Simulation summary

CdInO4Sc (space group #160) / LDA / electron effective mass m*: 0.25 m0
MoS4Se2W2 (space group #8), ultrathin sheet, 1L / PBE+D3(BJ) (remark: doubtful) / electron effective mass m*: 0.48 m0
Ge2NiPtTi2 (space group #160) / BLYP / electron effective mass m*: 2.65 m0
Hf2O8SiSn (space group #2) / PBEsol / electron effective mass m*: 0.48 m0
Hf3N8Si3 (space group #146) / r2SCAN / electron effective mass m*: 0.98 m0
Na4H3F (space group Pm-3m) / PW91 / electron effective mass m*: 0.48 m0
rhombohedral S2W / r2SCAN+D3(BJ) / electron effective mass m*: 0.56 m0
Ga2TeSe (space group R3m), sheet, 1 layer / revPBE+D3(BJ) / electron effective mass m*: 0.16 m0
Sc3In2N5 (space group C2/m) / PBEsol / electron effective mass m*: 0.47 m0
Al4As5Ga (space group #44) / PBEsol (remark: doubtful) / electron effective mass m*: 0.32 m0
O10P2TaV (space group #8) / PBE+U (remark: doubtful) / electron effective mass m*: 3.54 m0
SnGe5N8 (space group Pm) / LDA / electron effective mass m*: 0.23 m0
GePt2SiTi2 (space group #160) / r2SCAN / electron effective mass m*: 0.57 m0
Ge3Pb5Se8, ultrathin sheet / r2SCAN / electron effective mass m*: 0.76 m0
AsAuP2Se7 (space group #5), ultrathin sheet, 1L / LDA / electron effective mass m*: 0.24 m0
Al2As3GaIn2P2 (space group #6) / r2SCAN / electron effective mass m*: 0.10 m0
alpha-OPb, ultrathin sheet, 1L / rev-vdW-DF2 / electron effective mass m*: 0.43 m0
Se3TeW2 (space group #12), ultrathin sheet, 2L / vdW-DF-cx / electron effective mass m*: 0.51 m0
S3SeSn2 (space group #164) / r2SCAN+D3(BJ) / electron effective mass m*: 0.46 m0
BiTeI (space group P3m1), sheet, 1 layer / r2SCAN+D3(BJ) / electron effective mass m*: 0.21 m0
Br6GeZn (space group #146) / LDA / electron effective mass m*: 0.45 m0
Ba2CaO12SrZr4 (space group #139) / PBEsol / electron effective mass m*: 0.48 m0
S3Sb2 (space group #164), ultrathin sheet, 2L / revPBE / electron effective mass m*: 0.16 m0
InO6Sc3 (space group #7) / SCAN / electron effective mass m*: 0.59 m0
Mg5CdSeTe5 (space group Cm) / PBEsol / electron effective mass m*: 0.17 m0
AlGaIn10Te12, ultrathin sheet / PBEsol / electron effective mass m*: 0.21 m0
MoS3Se3W2 (space group #8) / PBE+D3(BJ) (remark: doubtful) / electron effective mass m*: 0.56 m0
InN2Sc (space group #166) / PBE / electron effective mass m*: 0.73 m0
HfZrSSe3 (space group C2/m) / r2SCAN+D3(BJ) (remark: doubtful) / electron effective mass m*: 0.50 m0
Ga4SSe2Te (space group #156) / PBEsol+D3 / electron effective mass m*: 0.10 m0
Al3AsP2 (space group #8) / PBEsol (remark: doubtful) / electron effective mass m*: 0.32 m0
As2In5P3 (space group #119) / PBE+D3(BJ) (remark: doubtful: the gap is so narrow that the bands may be inverted) / electron effective mass m*: 0.02 m0